Simulation summary

Si0.5Ge0.5(100) with the buckled-dimer p(2×2) reconstruction, originally bare, with an adsorbed H density of 1.6 atoms nm⁻², 1.23 nm² supercell
functional: HSE06//r2SCAN+rVV10
remark: one random arrangement of the alloy; r2SCAN+rVV10 missed its lab check on level shifts
ΔE_vac vs. the unmodified surface (referenced to the potential deep in the slab): -0.05 eV

initially bare tetragonal SrTiO3(001), SrO-ended, after replacing 5.0 O per nm² by S, 1.21 nm² supercell
functional: rev-vdW-DF2//r2SCAN+rVV10
ΔE_vac vs. the unmodified surface (referenced to the potential deep in the slab): 2.60 eV

originally bare GaN(10-10) in which 3.0 N per nm² were replaced by 3 F apiece, 0.99 nm² supercell
functional: r2SCAN+rVV10
ΔE_vac vs. the unmodified surface (referenced to the potential deep in the slab): 3.26 eV

a rearranged form of amorphous SiO2 with OH, after adsorbing 4.1 HF per nm², 1.45 nm² cell
functional: HSE06//r2SCAN+rVV10
remark: a rebuilt layer, which a real surface needn't reach; one patch of a glass that a learned potential made
ΔE_vac vs. the unmodified surface (referenced to the potential deep in the slab): 0.37 eV

initially clean InP(110) after adsorption of 5.4 I atoms per nm², 1.47 nm² supercell
functional: rev-vdW-DF2//r2SCAN+rVV10
remark: a rebuilt layer, which a real surface needn't reach; r2SCAN+rVV10 missed its lab check on level shifts
ΔE_vac vs. the unmodified surface (referenced to the potential deep in the slab): 0.96 eV

initially bare monoclinic WO3(001), after adsorbing 5.5 HF per nm², 1.08 nm² cell
functional: RPBE//r2SCAN+rVV10
ΔE_vac vs. the unmodified surface (referenced to the potential deep in the slab): -0.01 eV

diamond(100)-(2×1), with one H on each dimer atom, after replacing 4.0 H per nm² by F, 1.01 nm² supercell
functional: HSE06//r2SCAN+rVV10
remark: r2SCAN+rVV10 missed its lab check on level shifts
ΔE_vac vs. the unmodified surface (referenced to the potential deep in the slab): 1.28 eV

OH-terminated Si(111) (one OH per top Si) with 5.2 OH per nm² replaced by Cl, 1.15 nm² supercell
functional: r2SCAN+rVV10
remark: this method missed its lab check on level shifts
ΔE_vac vs. the unmodified surface (referenced to the potential deep in the slab): 1.09 eV

initially bare 4H-SiC(11-20) after adsorption of 7.5 I per nm², 1.07 nm² supercell
functional: rev-vdW-DF2//r2SCAN+rVV10
remark: r2SCAN+rVV10 missed its lab check on level shifts
ΔE_vac vs. the unmodified surface (referenced to the potential deep in the slab): -0.30 eV

Ge(111)–H (one H per surface Ge) after uptake of 7.2 O per nm², 1.25 nm² supercell
functional: RPBE//r2SCAN+rVV10
remark: r2SCAN+rVV10 missed its lab check on level shifts
ΔE_vac vs. the unmodified surface (referenced to the potential deep in the slab): 0.43 eV

β-Si3N4(0001) surface with initial F and NH coverages of 6.0 and 6.0 nm⁻², respectively, after uptake of 4.0 HF per nm², 1.50 nm² supercell
functional: r2SCAN+rVV10
remark: a rebuilt layer, which a real surface needn't reach
ΔE_vac vs. the unmodified surface (referenced to the potential deep in the slab): -0.30 eV

initially clean GaAs(110) after adsorption of 17.7 O atoms per nm², 1.35 nm² supercell
functional: RPBE//r2SCAN+rVV10
remark: a rebuilt layer, which a real surface needn't reach; r2SCAN+rVV10 missed its lab check on level shifts
ΔE_vac vs. the unmodified surface (referenced to the potential deep in the slab): 0.24 eV

rearranged configuration of clean monoclinic ZrO2(001) after F-for-O substitution (11.2 O nm⁻², 2 F per O), 1.07 nm² supercell
functional: r2SCAN+rVV10
remark: a rebuilt layer, which a real surface needn't reach
ΔE_vac vs. the unmodified surface (referenced to the potential deep in the slab): -0.25 eV